| Crystal | Case | Functional | Remark | Spin-only total magnetic moment of the supercell, charge state +1 [Bohr magnetons] | Shortest bond length of the H atom, to Si, charge state +1 [Å] | IAO charge of the H atom, charge state +1 [e] |
|---|---|---|---|---|---|---|
| H-decorated O vacancy near the interface of amorphous SiO$_2$ on amorphous InGaZnO$_4$ | a-SiO$_2$ side of interface 1, d = 5.6 Å | HSE06 | one site in one model | 0.00 | 1.459 | -0.15 |